DFT results

formula  case  theory  remark  initial-state O 1s binding-energy shift (relative to its element's mean in the defect-free film) [eV]  initial-state O 1s binding-energy shift (relative to the same atom without the defect) [eV]
amorphous InGaZnO4 (a-InGaZnO4)  O atom (bonded to 2 In, 1 Ga and 1 Zn; 2.95 Å from the defect) at an O vacancy (charge +2; the missing O was bonded to 2 In and 2 Ga; nearest metals Ga at 2.2 Å, In at 2.3 Å, Ga at 2.3 Å, In at 2.7 Å and Zn at 3.0 Å)  r²SCAN  not checked against measurements; a learned potential made the glass; includes a lasting rearrangement of the glass; without the cell's charged background, about 0.2 eV higher per unit of positive charge; with the core hole its sign may differ  0.04  0.24